DFT results

Zr$_{5}$C$_{2}$N$_{3}$ [I4/mmm] / HSE06 / density of states N(E) averaged over approximately E$_{F}$ ± 0.2 eV: 0.220 states/eV per atom
Al$_{5}$Rh$_{4}$Ru [P4/mmm] / optB88-vdW / density of states N(E) averaged over approximately E$_{F}$ ± 0.2 eV: 0.222 states/eV per atom
NiSi2, (311) film, about 15 Å thick, with Ge for the outermost Si / BEEF-vdW / density of states N(E) averaged over approximately E$_{F}$ ± 0.2 eV: 0.203 states/eV per atom
DyNaSe$_{2}$ [R$\bar{3}$m] / PBEsol / density of states N(E) averaged over approximately E$_{F}$ ± 0.2 eV: 1.502 states/eV per atom / average electron speed at the Fermi level: 0.461 10⁵ m/s / spin polarization near the Fermi level: -99.38 % / largest atomic spin magnetic moment: 4.799 μB
Zn$_{3}$Rh$_{4}$Sb(100) slab [I4/mmm], 10.8 Å thin film / r2SCAN+D3(BJ) / density of states N(E) averaged over approximately E$_{F}$ ± 0.2 eV: 0.435 states/eV per atom
CoMn$_{2}$V$_{3}$ [P4/mmm] / r2SCAN (remark: doubtful) / density of states N(E) averaged over approximately E$_{F}$ ± 0.2 eV: 0.504 states/eV per atom / spin polarization near the Fermi level: 54.07 % / largest atomic spin magnetic moment: 1.362 μB
Ba4SrZn5 [P4/mmm] / r2SCAN / density of states N(E) averaged over approximately E$_{F}$ ± 0.2 eV: 0.799 states/eV per atom
Co2NiTe6 [P-31m], sheet, 2 layers / r2SCAN / density of states N(E) averaged over approximately E$_{F}$ ± 0.2 eV: 0.380 states/eV per atom